* Li2O2 (C2/m), element: Li: harmonic phonons in HSE06 (as a correction to r2SCAN's) per-axis RMS thermal displacement of Li atoms at 0 K from HSE06 0.0812 Å, per-axis RMS thermal displacement of Li atoms at 298 K from HSE06 0.110 Å